First-principles data

Cs1 K1 O4 Sb2 [C2, No. 5]
functional: WC
remark: doubtful: it includes the strain energy of another functional's geometry
energy of mixing from CsSbO2 and KSbO2 in the C2/c structure: 15.44 meV/atom